DFT results

According to r2SCAN+rVV10 with HSE06 band edges, a RuSb₂(010)/Rb₂PtCl₆(100) junction, fit 4 has a valence band offset of RuSb₂ with respect to Rb₂PtCl₆ of 2.03 eV and a conduction band offset of RuSb₂ with respect to Rb₂PtCl₆ of -0.462 eV. At the r2SCAN+rVV10 with HSE06 band edges level, P-3m1 MgAl2C2(0001) on Fd-3m Ge(100), fit 2 shows a valence band offset of MgAl₂C₂ with respect to Ge of -0.754 eV and a conduction band offset of MgAl₂C₂ with respect to Ge of 1.10 eV. According to r2SCAN+rVV10 with HSE06 band edges, a PdS₂(001)/Ge(100) junction has a valence band offset of PdS₂ with respect to Ge of -0.397 eV and a conduction band offset of PdS₂ with respect to Ge of -0.162 eV. According to r2SCAN+rVV10 with HSE06 band edges, a HfSe₂(0001)/GaP(111)B junction has a valence band offset of HfSe₂ with respect to GaP of -0.852 eV and a conduction band offset of HfSe₂ with respect to GaP of -2.07 eV.